PET-MAD-S 1.6 (machine-learned potential) predicts that In4Ga2AlAsSb6 in Cm has a longitudinal sound speed in the polycrystalline material of 3.818 km s⁻¹, an aggregate shear-wave velocity VS of 2.119 km s⁻¹ and a Debye temperature from elastic constants of 223.0 K.

PET-OMat-S (machine-learned potential) gives Rh7Ga in Fm-3m a longitudinal sound speed in the polycrystalline material of 5.752 km s⁻¹, an aggregate shear-wave velocity VS of 3.191 km s⁻¹ and a Debye temperature from elastic constants of 438.5 K.